[r2SCAN meta-GGA] Zr2ScYN4 (Imma, #74): bulk elastic modulus = 225 GPa
[r2SCAN meta-GGA] NiFeYGe2 (I-4m2, #119): bulk elastic modulus = 117 GPa